Computed values

Calculations on rhombohedral TaTiCN (R3m) with PBEsol yield a lattice constant a of 3.065 Å and a lattice constant c of 15.09 Å.
Calculations on the (11-20) surface plane of trigonal Ge3C (P3m1) (7.2 Å film) with LDA yield a calculated band gap of 0.5 eV.
Calculations on the (100) surface plane of MnP-type nickel monosilicide (10.2 Å film) with PET-OMat-S (machine-learned potential) yield a surface energy of 2.0 J/m2.
Calculations on the (010) surface plane of monoclinic lead tin sulfide (Pb3Sn2S5) (C2/m) (11.7 Å film) with r2SCAN yield a calculated band gap of 1.5 eV.
Calculations on the (101) surface of L10 PdPt (P4/mmm) (6.8 Å film) with PBEsol (remark: doubtful: it includes the strain energy of another functional's geometry) yield a surface energy of 1.9 J/m2.
With PBEsol, we obtain for GeBi2Te4 (I-4m2) a highest zone-centre vibration of the computed cell of 105.8 cm⁻¹.
With PBEsol, we obtain for hexagonal yttrium scandium aluminum oxide (Y2ScAlO6) (P-6m2) (remark: without LO-TO splitting) a highest zone-center phonon frequency of 825 cm-1.
With AM05, we obtain for a substitutional Li impurity at the Cu site in theta-CuAl2 (I4/mcm) (1 in 8) (remark: doubtful: it includes the strain energy of another functional's geometry) a substitution energy of 0.7 eV.